Within DFT-PBEsol, Vac<sub>Ga</sub><sup>0</sup> (next to 6 Ga, 1 In and 3 Zn) in Ga8 In1 Zn6 in R-3, #148 (calculated in a cell of 30 atoms) is found to have a mean outward shift of the defect site's first shell of neighbours of -0.094 Å and a largest shift of a host atom of 0.263 Å.

Hg<sub>Al</sub> (site 4 of 6) in Ag1 Al6 Ni1 Ru2 in C2, #5 (substituted fraction x = 1/18) was studied in DFT-HSE06 (remark: doubtful: it includes the strain energy of another functional's geometry), where its substitution energy equals 2.00 eV.

Within DFT-PBEsol, the (100) Ba1 Ga3 Pt1 surface in I4mm, #107 (film 8.9 angstroms in thickness) (remark: doubtful) is found to have a density of states within about 0.2 eV of the Fermi level of 0.526 states/eV per atom.

A thin (100)-oriented layer of Sb1 V1 Zr1 (about 8 Å thick, orientation given in the ordered crystal's axes, with arsenic in place of the outermost antimony) was studied in DFT-r2SCAN (remark: doubtful), where its spin polarisation near the Fermi level equals 8.13 % and its largest spin moment on one atom equals 2.548 μB.

Within rMS-RPBEl, Ta substituting for Sr in SrLa4 in I4/mmm (1 in 5) is found to have a density of states within about 0.4 eV of the Fermi level of 1.398 states/eV per atom.

the (11-20) Ag1 Cu4 Pt2 surface in R3m, #160 (film 5.4 angstroms in thickness) was studied in PET-MAD-S 1.6 (machine-learned potential), where its surface energy equals 1.79 J/m².

A neutral N interstitial in HfZrTi4N6 in P3m1 (48-atom cell, from the pure elements) was studied in DFT-HSE06 (remark: doubtful: it includes the strain energy of another functional's geometry), where its formation energy equals 4.00 eV.

Within HSE06+D3(BJ), Bi substituting for Pt (site 1 of 2) in TiPt4Se10 in P-3m1 (1 in 12) is found to have a density of states within about 0.4 eV of the Fermi level of 0.162 states/eV per atom.

In<sub>Mo</sub> in rocksaline MgMoN<sub>2</sub> (substituted fraction x = 1/8) was studied in LDA (VWN), where its calculated gap between filled and empty levels equals 0.000 eV.

Within MACE-MPA-0 (machine-learned potential), Bi<sub>Te</sub> (next to 3 Ag and 1 Te) in Ag2 S1 Te2 in P-1, #2 (substituted fraction x = 1/12) (remark: doubtful: it relaxed to a cell whose proportions differ from the given one's by over 8%) is found to have a substitution energy of 0.24 eV.

Within HLE17, a thin (010)-oriented layer of Ca1 Cu2 Mg2 (approximately 9 Å thick, indexed in the unit cell of the ordered structure) (remark: doubtful) is found to have a density of states within about 0.2 eV of the Fermi level of 0.547 states/eV per atom.

The (101) surface of Nb4ZnSi in P4/mcc (5.9 Å film) was studied in DFT-HSE06, where its calculated band gap equals 0.00 eV.

As1 Sc2 in P-62m, #189 was studied in DFT-PBEsol, where its volume equals 19.3 Å³ per atom.

Within HSE03, the (001) Co4 Ge6 Hf1 surface in I-42m, #121 (film 12.8 angstroms in thickness) is found to have a calculated band gap of 0.00 eV.

Within DFT-HSE06, Sn substituting for Ga in Ta2GaC MAX phase in P63/mmc (1 in 8) is found to have a density of states within about 0.4 eV of the Fermi level of 0.297 states/eV per atom.

Within DFT-r2SCAN, the (001) Pt8 W1 surface in I4/mmm, #139 (film 5.8 angstroms in thickness) is found to have a work function of 5.42 eV.

Within HISS, Mo3 Nb1 S1 Se7 in P3m1, #156 is found to have a density of states within about 0.4 eV of the Fermi level of 0.160 states/eV per atom.

Within DFT-r2SCAN, C2 Ca1 N2 S2 in C2/c, #15 is found to have a formation energy of -0.58 eV per atom.

Ag1 Mg1 Sc4 Zn2 in R-3m, #166 was studied in MACE-MPA-0 (machine-learned potential), where its shear modulus (Hill average) equals 31.23 GPa, its Young's modulus (Hill average) equals 80.19 GPa, its elastic constant C11 equals 116.8 GPa, its elastic constant C12 equals 40.15 GPa, its elastic constant C13 equals 28.15 GPa and its elastic constant C33 equals 129.9 GPa.

the (110) Cr1 Mo2 W1 surface in P4/mmm, #123 (film 8.7 angstroms in thickness) was studied in DFT-PBEsol, where its density of states within about 0.2 eV of the Fermi level equals 0.976 states/eV per atom.

Within DFT-HSE06, Al1 As3 In5 N3 in Cm, #8 is found to have a density of states within about 0.4 eV of the Fermi level of 0.036 states/eV per atom.

Within B3LYP, P<sub>N</sub> in Ba3 N2 Ni1 O1 in P4/mmm, #123 (substituted fraction x = 1/8) (remark: doubtful: the cells may be in different spin or electronic states, so their differences needn't come from the stated change) is found to have a calculated widest gap near the Fermi level of 1.903 eV, a calculated gap between filled and empty levels of 1.903 eV and a net spin moment of the cell of 4 μB.

Within DFT-HSE06, the (001) Co1 Ir1 surface in Pnma, #62 (film 10.3 angstroms in thickness) is found to have a magnetic moment of 1.63 μB per atom.

TiCoAl5 in P4/mmm was studied in HLE17, where its density of states within about 0.4 eV of the Fermi level equals 0.418 states/eV per atom.

The (110) surface of Sc2InAlN4 in P4mm (6.7 Å film) was studied in DFT-HSE06, where its surface energy equals 0.97 J/m².

Within DFT-PBEsol, Mg<sub>Ni</sub> in F6 Ni1 Rh1 in R-3, #148 (substituted fraction x = 1/4) is found to have a substitution energy of -5.36 eV.

Within DFT-HSE06, Vac<sub>Ge</sub><sup>0</sup> (site 3 of 7) in Ge13 Sn1 in Imm2, #44 (28-site supercell, μ_Sn at the Sn-rich limit) (remark: doubtful: it includes the strain energy of another functional's geometry) is found to have a formation energy of 2.40 eV.

Ag<sub>Zn</sub><sup>0</sup> in Ag1 Pd3 Zn1 in C2/m, #12 (calculated in a cell of 30 atoms) was studied in r2SCAN+D3(BJ), where its density of states within about 0.4 eV of the Fermi level equals 0.436 states/eV per atom.

A neutral N interstitial in NbWGeSi3 in P4mm (24-atom cell, from the pure elements) was studied in r2SCAN+rVV10 (remark: doubtful: it includes the strain energy of another functional's geometry), where its formation energy equals 2.61 eV.

Sn substituting for As in NaCdAs in Pnma (6.25% Sn) was studied in DFT-r2SCAN (remark: doubtful: the k-mesh, or the interpolation on it, may be too coarse), where its lattice constant a equals 7.573 Å, its lattice constant b equals 4.464 Å and its lattice constant c equals 8.124 Å.

A neutral Sn vacancy (site 1 of 3) in La2Ag3CuSn4 in P-4m2 (30-atom cell) was studied in DFT-PBEsol, where its mean outward shift of the defect site's first shell of neighbours equals -0.843 Å and its largest shift of a host atom equals 0.860 Å.

Within DFT-PBEsol, CaY2O4 in Cmcm is found to have an electron effective mass of 0.81 electron masses.